Calculated properties

Formula & Symmetry & Theory & Atomic volume [A^3/atom] \\
\hline
ordered Hg$_{0.25}$Cd$_{0.75}$Te$_{0.25}$S$_{0.75}$ & No. 8 & r²SCAN+rVV10 & 27.3 \\